the orthorhombic WMo2 (100) surface (Fmmm, no. 69) (thickness t = 4.7 Å) was studied in GGA-PBE, where its WF equals 4.03 eV.
Within r²SCAN, the monoclinic TiW (001) surface (P21/m, no. 11) (thickness t = 5.1 Å) is found to have a surface formation energy of 2.59 J/m².
Within optB88-vdW, Cu_Ni in rhombohedral CoNiSi4 (R-3m, no. 166) (site fraction 1/4) (remark: doubtful: it includes the strain energy of another functional's geometry) is found to have a ΔE_sub of 1.82 eV.
Within vdW-DF-C09, monoclinic PbSi3Sn4 (Cm, no. 8) is found to have an enthalpy of formation of 0.21 eV/atom.
F_O in rutile germania (site fraction 1/16) was studied in BLYP, where its calculated largest energy gap near the Fermi level equals 0.690 eV and its calculated E_LUMO − E_HOMO equals 0.000 eV. Measurements on undoped GeO2 (rutile, P42/mnm) find a band gap of 4.68 eV.
Within r²SCAN, the monoclinic Al4PAsSb2 (010) surface (Cm, no. 8) (thickness t = 8.3 Å) is found to have a mean nearest-neighbor separation of 2.450 angstrom, an extent of the slab's atomic coordinates along the surface normal of 7.239 angstrom and a closest atom–atom distance of 2.324 angstrom.
Cl_Se (site 2 of 2) in monoclinic Zn3S2Se (Cm, no. 8) (site fraction 1/6) was studied in GGA-PBE, where its calculated largest energy gap near the Fermi level equals 1.629 eV and its calculated E_LUMO − E_HOMO equals 0.000 eV.
Within GGA-PBEsol, RuNbO4 (F222) (remark: doubtful) is found to have a density of states within about 0.4 eV of the Fermi energy of 0.480 states/eV per atom and a near-E_F spin polarization of -11.52 %.
A neutral Sn vacancy in SnSi3 (P3m1) (36-atom cell, Si-rich) was studied in GGA-PBE (remark: doubtful: it includes the strain energy of another functional's geometry), where its formation enthalpy equals 2.33 eV.
A neutral Li interstitial in Li2CuO2 (Immm) (25-atom cell, from the pure elements) was studied in r2SCAN+D4 (remark: doubtful: it includes the strain energy of another functional's geometry), where its formation enthalpy equals -0.15 eV.
Within r²SCAN, a two-dimensional (2D) nanosheet of Sb3GaSe4Te2 is found to have an a of 4.033 angstrom, a b-axis lattice constant of 7.253 angstrom and a geometric thickness (center to center of the outermost atoms) of 6.770 angstrom.
Within HSE06@PBE, the trigonal Ba2OS (11-20) surface (P3m1, no. 156) (thickness t = 6.9 Å) is found to have a calculated smallest valence-to-conduction band gap at the same k-point of 2.998 eV.
the orthorhombic PtNi2 (100) surface (Immm, no. 71) (thickness t = 6.7 Å) was studied in GGA-PBE, where its magnetic moment per atom equals 0.62 Bohr magnetons per atom.
Within LDA, the tetragonal BiYO2Te (100) surface (I4mm, no. 107) (thickness t = 5.8 Å) (remark: doubtful) is found to have a WF of 4.58 eV.
Within r2SCAN+SOC, H_i (q = 0) in tetragonal Zr2Fe (I4/mcm, no. 140) (24 atoms/cell) is found to have a density of states within about 0.4 eV of the Fermi energy of 0.954 states/eV per atom.
Within GGA-PBE, the (11-20) surface of CaAl2Si2 (P-3m1) (6.2 Å film) is found to have a mean nearest-neighbor separation of 2.592 angstrom, an extent of the slab's atomic coordinates along the surface normal of 4.546 angstrom and a closest atom–atom distance of 2.465 angstrom.
orthorhombic Mg3ZnS3Se (Pmm2, no. 25) was studied in r²SCAN (remark: doubtful), where its harmonic mean of the directional hole effective masses equals 0.670 m₀.
Within GGA-PBE, the (0001) surface of alpha-quartz SiO2 (P3221) (9.1 Å film) is found to have a calculated E_g of 3.80 eV. In experiments on bulk SiO2 (hexagonal, P3121), the band gap is 8.9 eV (direct).
triclinic Cd6ZnHgSe8 (P1, no. 1) was studied in r²SCAN, where its enthalpy of formation equals -0.69 eV/atom.
Within EAM (force field), gamma-titanium aluminide (P4/mmm, no. 123) is found to have a V/N of 16.7 Å³/atom.
hexagonal Cr2SbTe (P-6m2, no. 187) was studied in HSEsol, where its magnetic moment per atom equals 1.74 Bohr magnetons per atom.
Al_Ta (q = 0) in orthorhombic TiTa2NbAl12 (Pmmm, no. 47) (32-atom simulation cell, with respect to the elemental phases) was studied in r²SCAN, where its formation enthalpy equals 2.49 eV.
hexagonal WRh3 (P63/mmc, no. 194) was studied in GGA-PBE, where its calculated E_g equals 0.00 eV.
Within SevenNet-l3i5 (machine-learned potential), cubic Sn4GeC3 (P-43m, no. 215) is found to have a Hill-averaged shear modulus G_H of 36.94 GPa, a Hill Young's modulus E_H of 98.48 GPa, a highest zone-center phonon frequency of the computed cell of 514.2 cm⁻¹ and a SnGe–SnC mixing energy (F-43m endmembers as reference) of 149.7 meV/atom.